First-principles data

[HSE06 hybrid DFT] rhombohedral SrHf4(PO4)6 (space group R-3): theoretical band gap = 7.1 eV
[r2SCAN meta-GGA] monoclinic Rb2Tl2PdO6 (space group C2/m): second-order elastic constant C11 = 162 GPa, second-order elastic constant C12 = 71.2 GPa, second-order elastic constant C13 = 33.7 GPa, second-order elastic constant C22 = 162 GPa, second-order elastic constant C23 = 30.2 GPa, second-order elastic constant C33 = 102 GPa
[r2SCAN meta-GGA] monoclinic Pd2ZnAl6 (space group C2/m) (remark: metallic, and in good metals electrons carry most of the heat): ratio of bulk to shear moduli (K/G) = 2.44, longitudinal sound velocity = 5.88 km s⁻¹, transverse sound velocity = 3.03 km s⁻¹, average sound velocity = 3.39 km s⁻¹, Debye temperature = 409 K, minimum lattice thermal conductivity = 1.1 W/(m·K)
[r2SCAN meta-GGA] orthorhombic Sc5IrPt2 (space group Pbam): ⟨q_Bader⟩(Sc) = 1.53 e, ⟨q_Bader⟩(Ir) = -2.86 e, ⟨q_Bader⟩(Pt) = -2.39 e